Calculated properties

| Compound | Space group | Method | Volume [Å³ per atom] |
|---|---|---|---|
| monoclinic ScK₂SbTe₄ | P2/m, #10 | r2SCAN meta-GGA | 34.3 |